DFT results

With DFT (PBEsol), we obtain for RbTlTe (space group Pnma) a calculated smallest direct gap of 1.403 eV.
Calculations on nordenskiöldine (CaB2SnO6) with AM05 yield a calculated smallest direct gap of 3.937 eV.
With rev-vdW-DF2, we obtain for WMo3Se4Te4 (space group P-6m2) (remark: doubtful: the gap is so narrow that the bands may be crossed or inverted) a calculated smallest direct gap of 0.028 eV.
With r2SCAN meta-GGA, we obtain for CaBaHf2O6 (space group P4/mmm) a calculated smallest direct gap of 4.509 eV.
Calculations on Cd4SeTe3 (space group Cm) (-2.4% biaxial strain in the (100) plane) with HSE06@PBE yield a calculated smallest direct gap of 1.085 eV.
With HSEsol, we obtain for Ta2NbVO10 (space group Pm) (-1.5% uniaxial strain parallel to [001]) a calculated smallest direct gap of 3.157 eV.
Calculations on SiSn (space group P63mc) with HSE06 hybrid DFT yield a calculated smallest direct gap of 0.656 eV.
With PBE+D3(BJ), we obtain for CdZnSeTe (space group R3m) a calculated smallest direct gap of 0.670 eV.
Calculations on c-hafnium(IV) oxide with GW (G0W0@PBE) yield a calculated smallest direct gap of 5.203 eV. Measurements on HfO2 (phase not stated) find a smallest direct gap of 5.9 eV.
With DFT (PBEsol), we obtain for AlB2N2P (space group Cm) (-1% uniaxial strain along [001]) a calculated smallest direct gap of 1.733 eV.
With HSE06 hybrid DFT, we obtain for fluorite-type strontium difluoride a calculated smallest direct gap of 8.950 eV.
With HSE06 hybrid DFT, we obtain for ScSiGeNbO8 (space group I-4m2) a calculated smallest direct gap of 4.951 eV.